DFT results

[r²SCAN] a-InGaZnO4 obtained at a quenching rate of 3 K ps⁻¹, O vacancy (charge +1; the missing O was bonded to 2 In and 1 Ga; nearest metals In at 2.0 Å, Ga at 2.0 Å, In at 2.1 Å, Ga at 3.3 Å and Zn at 3.5 Å) (remark: not checked against measurements; a learned potential made the glass; it may ionize in a larger cell; this form is never the stable one in HSE06): rms EPR linewidth ΔB_rms (whole pattern, In, Ga and H hyperfine structure) = 361.2 mT, root-mean-square width of the entire electron spin resonance spectrum arising from indium, gallium and hydrogen hyperfine interactions (neglecting the nucleus that broadens it most) = 89.7 mT, PR_spin (fraction of cell, ≈170 atoms) = 0.057